ReSTe (P6̄m2), pressurized to 6 GPa by PBE+D3(BJ) => unit-cell edge length a 3.225 angstrom, lattice parameter c 12.21 angstrom, mass density 10.44 g cm⁻³, mean nearest-neighbor separation 2.539 angstrom, shortest center-to-vertex distance in the Re coordination polyhedron 2.385 angstrom, longest Re bond length in the first coordination shell 2.693 angstrom
ScGe₂TaO₆ (Fm3̄m), pressurized to 8 GPa by DFT (PBE) => unit-cell edge length a 7.926 angstrom, mass density 6.232 g cm⁻³, mean nearest-neighbor separation 2.126 angstrom, shortest center-to-vertex distance in the Ta coordination polyhedron 1.949 angstrom, longest Ta bond length in the first coordination shell 1.949 angstrom, relative volume change -4.403 %